Compound & Symmetry & Case & Method & Remark & Result \\
\hline
hydroxylated wurtzite ZnO(0001) (5.6 bridging OH/nm²) & - & surface O atom (bonded to 2 Zn, and to Al of the adsorbate; 0.2 Å above the adsorbate-free surface's top heavy atom) beside the adsorbed product of the step O-H* + AlMe2(OiPr) → O-AlMe(OiPr)* + CH4, adsorbed at a surface density of 0.92 × 10¹⁴ per cm² & r2SCAN ΔSCF on r2SCAN+rVV10 geometries & its lab check passed, but had no case like this; the slab has an unscreened polarization field; the product may have lower forms & final-state contribution to the O 1s core-level shift relative to the substrate peak 0.39 eV \\
WS$_2$ & P6$_3$/mmc, #194 & 2H, uniaxial tensile stress along [2$\bar{1}$$\bar{1}$0] & r2SCAN+rVV10 & the structure may change to another form before the highest stress & relative change in volume ΔV/V$_0$ under 20% tensile strain 5.3 %; relative change in volume ΔV/V$_0$ under 22.5% tensile strain 5.1 %; relative change in volume ΔV/V$_0$ under 25% tensile strain 4.5 % \\
β-ZrF4(-111) & - & reaction ZrH2* + 2 F* → Zr vacancy + ZrH2F2(g) at a top Zr atom (originally bonded to 6 F), 1.80 nm² cell & r2SCAN+rVV10 & not checked against measurements & desorption energy of the etching product 2.87 eV \\
AlTa$_2$C & P6$_3$/mmc, #194 & Ag diffusing by the vacancy mechanism, substituting for Al, as a complex with a vacant Al site & optB86b-vdW on r2SCAN geometries & the same calculation in r2SCAN missed its lab check & Q at fixed vacancy concentration 0.76 eV \\
initially bare Al(111), then modified (added F: 7.3 per nm²) & - & recoil ejection of AlF from the surface, kick along the outward normal to the group AlF as a whole, which has 3 Al-F bonds to the surface and whose Al lies 1.58 Å below the highest atom, 0.83 nm² cell at 0 K & RPBE on r2SCAN geometries & the same calculation in r2SCAN missed its lab check on differences between elements' cohesive energies & single-point removal energy of neutral AlF with no geometry optimization 5.43 eV \\
a-GeSe$_2$ & - & reaction Ge-Se + HF → Ge-F + H-Se of one molecule with one Ge-Se bond, local environment of one typical 2.38 Å bond before the molecule approaches: 4 Se around the attacked Ge, 2 Ge around the departing Se, with a 80° bond angle at the latter & r2SCAN+rVV10 & a learned potential made the glass & Bader effective charge of the Ge being attacked 1.00 e; leaving Se Bader charge -0.50 e \\
gas-phase ligand substitution of PtF$_6$ with SiH$_3$N(CH$_3$)$_2$, giving Pt(N(CH$_3$)$_2$)F$_5$ and releasing SiH$_3$F & - & - & ωB97M-V//ωB97X-D3(BJ) & not checked against measurements; spin-contaminated; a species has a lower, rearranged form; strong spin-orbit coupling is left out & 298 K reaction enthalpy -407.2 kJ/mol; Gibbs free energy change for the reaction at 100 °C and 1 bar -402.0 kJ/mol; Gibbs free energy change for the reaction at 200 °C and 1 bar -400.7 kJ/mol; Gibbs free energy change for the reaction at 300 °C and 1 bar -399.5 kJ/mol; Gibbs free energy change for the reaction at 400 °C and 1 bar -398.3 kJ/mol \\
InP(110) (clean surface) & - & surface In atom (bonded to 3 P, and to N of the adsorbate; 0.3 Å below the adsorbate-free surface's top heavy atom) beside intact adsorbed SiMe2(NMe2)2, adsorbed at a surface density of 0.68 × 10¹⁴ per cm² & r2SCAN ΔSCF on r2SCAN+rVV10 geometries & its lab check passed, but had no case like this & In 3d5/2 core-level shift with respect to the substrate line 0.05 eV; In 3d5/2 XPS shift due to initial-state effects, measured from the substrate's own peak -0.15 eV; final-state contribution to the In 3d5/2 core-level shift relative to the substrate peak 0.20 eV \\
CF$_2$ on GaN(10$\bar{1}$0) with every top Ga capped by one NH$_2$ and every top N capped by one H & - & coverage 1.01 per nm², reacted: CH2NF2 (with NH2 from the surface, on Ga) & rev-vdW-DF2//r2SCAN+rVV10 & not checked against measurements; other products may be lower & energy of reactive adsorption from the gas phase, negative for exothermic adsorption -2.20 eV \\
clean (001) face of HfO$_2$ in the monoclinic phase & - & surface Hf atom (bonded to 5 O, and to Cl of the adsorbate; 0.9 Å below the adsorbate-free surface's top heavy atom) beside intact adsorbed Si2Cl6, adsorbed at a surface density of 0.95 × 10¹⁴ per cm² & r2SCAN ΔSCF on r2SCAN+rVV10 geometries & its lab check passed, but had no case like this; the surface is metastable, as it has a lower form; its calibration, in a metal, may not carry over; at best metastable, as a reacted form is lower; less sure for a transition metal in a compound & Hf 4f7/2 BE (vs. E$_{vac}$ of the adsorbate-free surface, one-point calibration to experiment) 22.27 eV \\
AlH$_3$F* → AlH$_3$* + F* on D0₂₃-ZrAl$_3$(110), Al-terminated & - & - & harmonic transition-state theory on RPBE//rev-vdW-DF2 & - & 200 °C forward rate constant, log10(k/s⁻¹) 12.2; 300 °C forward rate constant, log10(k/s⁻¹) 12.3; 400 °C forward rate constant, log10(k/s⁻¹) 12.4; log10 of the reverse rate constant in s⁻¹ at 300 °C, per site at unit coverages 9.6 \\
t-ZrO$_2$:Nd (P42/nmc) with 6.25% Nd on the cation sublattice and 1.56% charge-compensating V_O on the O sublattice & - & coherent with the (001) plane of the polar phase at -2% biaxial strain, in its own most stable orientation, one SQS supercell (Zr$_{30}$Nd$_2$O$_{63}$) & r2SCAN+rVV10 & - & mean Nd charge state from Bader partitioning, positive for electron loss 2.22 e; mean Zr charge state from Bader partitioning, positive for electron loss 2.69 e; mean O charge state from Bader partitioning, positive for electron loss -1.35 e \\